crystal & symmetry & system & method & remark & lanthanum-139 principal hyperfine constant closest to zero [MHz] & intermediate-magnitude principal value of the ¹³⁹La hyperfine tensor [MHz] & largest-magnitude principal value of the HFC tensor A(¹³⁹La) [MHz] \\
\hline
hexagonal La2O3 & P-3m1 & F on O's site next to N on O's site, charge -1, spin 1/2, on the O site with 6 La at a mean 2.73 Å and the O site with 4 La at a mean 2.39 Å, about Cs symmetry, nucleus: La with 7 O at 2.36 to 2.90 Å, with the most spin, mean of 2 alike & HSE06 & hardly checked against measurements for such a metal; this charge is never the stable one; the defect's images may have set the spin's place; the orbital term is left out, and may be large; the isotropic part lacks core polarization & -3.05 & -5.60 & 13.6 \\